{"compound": "orthorhombic Ru3PtAl4", "space_group": "Pmmm, No. 47", "method": "optB88-vdW", "electronic density of states near the Fermi level (within about 0.4 eV) [states/eV per atom]": 0.520}
{"compound": "AlB2-type ScB2", "system": "chlorine incorporated on the boron sublattice, 1 out of 16", "method": "DFT-LDA", "electronic density of states near the Fermi level (within about 0.4 eV) [states/eV per atom]": 0.254}
{"compound": "CaCu2P2", "space_group": "I4/mmm", "method": "DFT (PBEsol)", "electronic density of states near the Fermi level (within about 0.4 eV) [states/eV per atom]": 0.303}
{"compound": "tetragonal WPt14Pd", "space_group": "P4/mmm, No. 123", "system": "nickel incorporated on the platinum sublattice (site 1 of 5), 1 out of 28", "method": "DFT (r2SCAN)", "remark": "doubtful", "electronic density of states near the Fermi level (within about 0.4 eV) [states/eV per atom]": 1.108, "total spin moment m_s of the cell [μB]": 1.921, "maximum local spin moment [μB]": 1.171}
{"compound": "orthorhombic Zr3S", "space_group": "Cmcm, No. 63", "system": "phosphorus incorporated on the sulfur sublattice, 1 out of 6", "method": "DFT (PBEsol)", "electronic density of states near the Fermi level (within about 0.4 eV) [states/eV per atom]": 0.761}
{"compound": "BaNi2SnSb", "space_group": "P4/nmm", "system": "neutral Sb vacancy, 30-atom cell", "method": "hybrid DFT (HSE06)", "electronic density of states near the Fermi level (within about 0.4 eV) [states/eV per atom]": 0.406}
{"compound": "trigonal TaTi2SnSe8", "space_group": "P3m1, No. 156", "system": "neutral selenium vacancy defect (site 5 of 8), periodic cell with 36 atoms", "method": "rev-vdW-DF2", "electronic density of states near the Fermi level (within about 0.4 eV) [states/eV per atom]": 0.375}
{"compound": "triclinic W3ReSSe7", "space_group": "P1, No. 1", "method": "r²SCAN+D3(BJ)", "remark": "doubtful: the cell's symmetry or starting geometry may have kept it from a lower structure", "electronic density of states near the Fermi level (within about 0.4 eV) [states/eV per atom]": 0.201}